Simulation summary

[r2SCAN] wurtzite AlP (P63mc), (10-10) surface, 13.4 Å film: EA = 3.82 eV
[MACE-MPA-0 (machine-learned potential)] Fe₂CoNi₂ (I4/mmm): C44 = 98.18 GPa, Poisson's ratio from the Hill-averaged bulk and shear moduli = 0.353, longitudinal sound speed in the polycrystalline material = 5.248 km/s, shear sound speed (polycrystalline) = 2.503 km/s, Debye temperature from elastic constants = 371.8 K